First-principles data

Cs3AsO4 (P63)
functional: HSE06
ΔH_f: -1.67 eV/atom
observed: Cs3AsO4 (phase not stated): formation enthalpy = -1668.5 kJ/mol (298.15 K)

Ca2BiNbO6 (C2/m, No. 12)
functional: PBEsol
lowest optical phonon frequency at Γ (imaginary shown as negative): -78.16 cm-1
one-third of the trace of the high-frequency dielectric tensor: 6.083
long-wavelength index of refraction (isotropic average): 2.466

beta-MoSi2 (P6222), +2.4% biaxial strain in the (10-10) plane
functional: PBEsol
ΔE vs. the undeformed cell: 23.29 meV atom⁻¹
average in-plane stress (tensile positive): 11.27 GPa

SrCaIr2Fe2Si4 (C222, No. 21)
functional: r²SCAN+rVV10
mean atomic volume: 16.4 Å³ per atom

Na2PdH6 (Fm-3m, No. 225)
functional: r2SCAN
a-axis lattice constant: 7.268 angstrom
D_calc: 2.741 g/cc
average distance from each atom to its closest neighbor: 1.835 angstrom
minimum distance from H to its nearest neighbors: 1.623 angstrom
distance from hydrogen to the furthest atom in its first coordination sphere: 1.623 angstrom

Ti2Ta3VC4 (C2, No. 5)
functional: PET-OMat-S (machine-learned potential)
shear modulus (VRH average): 113.2 GPa
VRH Young's modulus: 287.2 GPa
highest Gamma-point phonon wavenumber of the calculated cell: 716.5 cm-1
energy relative to the composition-weighted average of TiTa2C2 and TiV2C2 in their Immm forms: 18.37 meV atom⁻¹
Poisson's ratio ν_H in the Hill approximation: 0.269
polycrystalline P-wave velocity: 6.027 km/s

ZrPt2S3Se3 (P3m1, No. 156)
functional: vdW-DF3-opt2
mean atomic volume: 20.6 Å³ per atom

CaIn4Bi2 (C2/m, No. 12)
functional: HSE06
density of states within about 0.2 eV of the Fermi energy: 0.441 states/eV per atom

PdAu5 (Cmmm, No. 65)
functional: PET-OMat-S (machine-learned potential)
lowest optical phonon frequency at Γ (imaginary shown as negative): 68.18 cm-1

antiperovskite Mn3HgN (Pm-3m, No. 221)
functional: PBEsol
remark: not the ground state
density of states within about 0.2 eV of the Fermi energy: 1.120 states/eV per atom
spin polarization near the Fermi level: -12.93 %
maximum local spin moment: 2.208 Bohr magnetons

InGaP2 (R-3m, No. 166)
functional: r2SCAN
mean atomic volume: 23.1 Å³ per atom

NiSn (P6_3/mmc, No. 194), on the lattice of IrSn
functional: PET-OMat-S (machine-learned potential)
lowest optical phonon frequency at Γ (imaginary shown as negative): 96.69 cm-1